MnPd12Au5 [C2/m]; DFT (r2SCAN); Mn-3d N(EF) per eV per Mn atom 0.099; Pd-4d N(EF) per eV per Pd atom 1.12; Au-5d N(EF) per eV per Au atom 0.32
Sc2MgRh4Al [P4/mmm]; DFT (r2SCAN); unscreened Drude plasma energy 4.61 eV; lowest volume plasmon energy Ep 13.00 eV; quasi-static Q_LSPR (−ε1/ε2) at 633 nm 0.54; opaque-surface solar absorptance α_sol 41 %; visible light transmittance of a 10 nm film 39 %; energy width ΔE of the hyperbolic window 0.00 eV
MgZr2Ir3 [P4/mmm]; DFT (r2SCAN); minimum Zr–Ir interatomic distance 2.76 Å; minimum Mg–Ir interatomic distance 2.78 Å
CaGa2Bi2 [R-3m]; r²SCAN+rVV10; modulus of the gallium nuclear quadrupole coupling e²Qq/h 24.9 MHz; Ga NQR frequency ν_NQR (highest line) 12.4 MHz; Bi-site Vzz -25.0 ×10²¹ V/m²; asymmetry parameter of the electric field gradient at Bi 0.00; modulus of the bismuth nuclear quadrupole coupling e²Qq/h 255 MHz; Bi NQR frequency ν_NQR (highest line) 42.6 MHz
LaGeSb [Cmcm]; r²SCAN+rVV10; N(EF) 0.29 per eV per atom
Rb2GeSe3 [C2/m]; r²SCAN+rVV10; ⟨q_Bader⟩(Rb) 0.82 e; ⟨q_Bader⟩(Ge) 1.04 e; ⟨q_Bader⟩(Se) -0.89 e
CaY2Ir2 [P4/mbm]; DFT (r2SCAN); mean Bader atomic volume of calcium 15.4 Å³; mean Bader atomic volume of yttrium 15.9 Å³; mean Bader atomic volume of iridium 33.3 Å³
Mg3RhIn2 [Cmmm]; DFT (r2SCAN); average volume per atom 19.6 Å3/atom
Sn4GeS6 [Cc]; hybrid DFT (HSE06); calculated Eg^dir 1.91 eV; calculated electronic band gap Eg with SOC included 1.70 eV; calculated Eg^dir (with SOC) 1.87 eV
Li2AgCuS2 [Ibam]; DFT (r2SCAN); mean Bader atomic volume of lithium 3.5 Å³; mean Bader atomic volume of silver 20.1 Å³; mean Bader atomic volume of copper 17.0 Å³; mean Bader atomic volume of sulfur 28.7 Å³
GdB6 [Pm-3m]; DFT (r2SCAN); optical reflectivity R at 450 nm 23 %; optical reflectivity R at 550 nm 18 %; optical reflectivity R at 633 nm 26 %; optical reflectivity R at 650 nm 37 %
Co2VSe4 [Cm]; DFT (r2SCAN); formation energy -0.52 eV atom⁻¹
TlBaTaS4 [Pnma]; r²SCAN+rVV10; average volume per atom 28.6 Å3/atom
LiHgI3 [Cmc2_1]; hybrid DFT (HSE06); calculated bandgap energy 2.71 eV
Li2VO(P2O7) [P2_1/c]; r²SCAN+U; ΔE to next VB (same spin) 0.00 eV
CsLiTiBr6 [P312]; r²SCAN+rVV10; formation energy -1.57 eV atom⁻¹